DFT results

Formula	Case	Method	Remark	Result
CoSi$_2$(001)/Si$_{0.5}$Ge$_{0.5}$(001) interface with Sn substituted for Ge or Si	1.62×10¹⁴ per cm²	HSE	an idealized interface; the same calculation in r2SCAN failed its lab check	electron Schottky barrier height 0.59 eV; hole Schottky barrier height 0.34 eV
tungsten(110) in contact with carbon(110) (diamond type)	-	r2SCAN+rVV10 with HSE06 band edges	-	Schottky barrier Φ$_n$ 4.11 eV
P63/mmc V2GaC(10-10) on F-43m ScNiSb(110)	-	r2SCAN+rVV10 with HSE06 band edges	this method failed a lab check: a barrier's change between two metals on one substrate	Schottky barrier Φ$_n$ 0.26 eV; Schottky barrier Φ$_p$ 0.10 eV
zinc oxide (000$\bar{1}$) contacted by PtCoO$_2$	-	r2SCAN with HSE06 band edges	this method failed its lab check	Schottky barrier Φ$_n$ 1.80 eV; Schottky barrier Φ$_p$ 0.70 eV
P4/mmm TiAl(101) on Fdd2 PtF4(100)	-	r2SCAN+rVV10 with HSE06 band edges	this method failed a lab check: a barrier's change between two metals on one substrate	Schottky barrier Φ$_n$ 1.71 eV; Schottky barrier Φ$_p$ 1.59 eV
interstitial hydrogen segregated at the Sc$_3$Si$_5$(11$\bar{2}$0)/Si(001) interface	1.12×10¹⁴ per cm²	r²SCAN	an idealized interface; this method failed its lab check	electron Schottky barrier height 0.06 eV; hole Schottky barrier height 0.71 eV
Fm$\bar{3}$m platinum(111)/Pnna bismuth tantalate (010)	-	r2SCAN+rVV10 with HSE06 band edges	this method failed a lab check: a barrier's change between two metals on one substrate	Schottky barrier Φ$_n$ 2.61 eV; Schottky barrier Φ$_p$ 1.60 eV
RuAl(110) on HfO2(001) (tetragonal zirconia structure)	-	r2SCAN+rVV10 with HSE06 band edges	-	Schottky barrier Φ$_n$ 1.87 eV
AlGaAs$_2$(001) contacted by Mo$_3$S$_4$	-	r2SCAN with HSE06 band edges	this method failed its lab check	Schottky barrier Φ$_n$ 1.00 eV; Schottky barrier Φ$_p$ 0.74 eV
Pm$\bar{3}$m BaMoO$_3$(100)/F$\bar{4}$3m indium arsenide (100)	-	r2SCAN+rVV10 with HSE06 band edges	this method failed a lab check: a barrier's change between two metals on one substrate	Schottky barrier Φ$_n$ -0.29 eV; Schottky barrier Φ$_p$ 0.58 eV
boron phosphide (110) contacted by Pd$_2$Ge	-	r2SCAN with HSE06 band edges	this method failed a lab check: a barrier's change between two contacts on one III–V crystal; this method failed a lab check: a barrier's change between two nitrides or other such compounds on Si or Ge	Schottky barrier Φ$_n$ 1.36 eV; Schottky barrier Φ$_p$ 0.59 eV
indium(101) in contact with fluorite-structured strontium fluoride (110)	-	r2SCAN+rVV10 with HSE06 band edges	-	Schottky barrier Φ$_n$ 3.23 eV
Cmcm YGe(010)/P6$_3$/m silicon nitride (10$\bar{1}$0)	-	r2SCAN+rVV10 with HSE06 band edges	this method failed a lab check: a barrier's change between two metals on one substrate	Schottky barrier Φ$_n$ 3.39 eV; Schottky barrier Φ$_p$ 2.40 eV
monolayer HfS2 on TiSe2	-	r2SCAN+rVV10 with HSE06 band edges	this method failed a lab check: a barrier's change between two contacts, against spectra	Schottky barrier Φ$_n$ 0.587 eV; Schottky barrier Φ$_p$ 1.466 eV
P-3m1 PtSe2(0001) on 6H SiC(10-10)	-	r2SCAN+rVV10 with HSE06 band edges	this method failed a lab check: a barrier's change between two metals on one substrate	Schottky barrier Φ$_n$ 1.34 eV; Schottky barrier Φ$_p$ 1.57 eV
rhenium(0001) in contact with hafnium oxide (111) (baddeleyite type)	-	r2SCAN+rVV10 with HSE06 band edges	-	Schottky barrier Φ$_n$ 1.98 eV
P6$_3$mc molybdenum mononitride (10$\bar{1}$0)/C2/c Ba$_2$ZnO$_3$(001)	-	r2SCAN+rVV10 with HSE06 band edges	this method failed a lab check: a barrier's change between two metals on one substrate	Schottky barrier Φ$_n$ 1.25 eV; Schottky barrier Φ$_p$ 3.22 eV
I4/mmm MoSi2(101) on I-42d CuInS2(101)	-	r2SCAN+rVV10 with HSE06 band edges	this method failed a lab check: a barrier's change between two metals on one substrate	Schottky barrier Φ$_n$ 0.07 eV; Schottky barrier Φ$_p$ 1.11 eV
P4/mmm NbIr(100)/P$\bar{3}$m1 Ho$_2$O$_2$Se(01$\bar{1}$1)	-	r2SCAN+rVV10 with HSE06 band edges	this method failed a lab check: a barrier's change between two metals on one substrate; 4f levels left out	Schottky barrier Φ$_n$ 1.17 eV; Schottky barrier Φ$_p$ 1.79 eV
P6$_3$/mmc nickel arsenide (10$\bar{1}$0)/F$\bar{4}$3m cadmium selenide (110)	-	r2SCAN+rVV10 with HSE06 band edges	this method failed a lab check: a barrier's change between two metals on one substrate	Schottky barrier Φ$_n$ 0.13 eV; Schottky barrier Φ$_p$ 1.26 eV
MoSi2 on Si(110), with segregated Zn	-	r2SCAN with HSE06 band edges	this method failed its lab check	Schottky barrier Φ$_n$ 0.61 eV; Schottky barrier Φ$_p$ 0.51 eV
a-InPrO$_3$/gallium nitride	-	r2SCAN with hybrid band edges	a learned potential made the glass; this method failed a lab check: barrier for electrons; 4f levels left out	ΔE$_c$ (InPrO$_3$ relative to GaN) -0.337 eV
palladium(001) in contact with Mg-ended cubic perovskite-structured potassium magnesium fluoride (001)	-	r2SCAN+rVV10 with HSE06 band edges	-	Schottky barrier Φ$_n$ 4.98 eV
titanium(0001) in contact with BaO-ended cubic perovskite-structured barium zirconate (001)	-	r2SCAN+rVV10 with HSE06 band edges	-	Schottky barrier Φ$_n$ 0.41 eV